Computed values

compound, system, method, remark, result
low-density a-InGaZnO4 (ρ = 4.75 g/cm³), "O atom (bonded to 1 In and 2 Zn at 1.89 to 2.07 Å), defect-free, melt-quenched sample 7", LAK on r2SCAN geometries, "such values missed their lab check; a learned potential made the glass; the sign means little, as η is near 1", ¹⁷O quadrupole coupling constant (C_Q) -2.84 MHz
amorphous In-Zn oxide (In:Zn = 1:1), "O atom (neighbours Zn at 1.96 Å (which has 4 O), Zn at 1.98 Å (4 O), In at 2.17 Å (5 O), In at 2.35 Å (6 O); 2.43 Å from the defect) at interstitial H (charge -1; as H on metal; nearest metals Zn at 1.6 Å, In at 1.9 Å, Zn at 2.4 Å, Zn at 2.7 Å and In at 2.8 Å)", LAK on r2SCAN geometries, such values missed their lab check; a learned potential made the glass; usually not the lowest form at this charge, ¹⁷O quadrupole coupling constant (C_Q) 2.84 MHz; electric field gradient asymmetry parameter 0.63